Simulation summary

Ag2PdSn (space group Pm) by DFT-PBEsol => DOS near E_F (about ±0.2 eV) 0.388 states/eV per atom
ZrTiSn2 (space group Pmn2_1), -2.25% biaxial strain in the (010) plane, other dimensions held by DFT (LDA) (remark: doubtful) => DOS near E_F (about ±0.2 eV) 0.332 states/eV per atom
ScGaGeSiO7 (space group P1), -1% biaxial strain in the (001) plane by r2SCAN+D3(BJ)-ATM => mean clamped-ion dielectric constant 3.452, direction-averaged n(0) 1.858
Ti5CN4 (space group R-3m), +1% biaxial strain in the (0001) plane by DFT-PBEsol => perpendicular strain ε_⊥ along the (0001) normal -0.653 %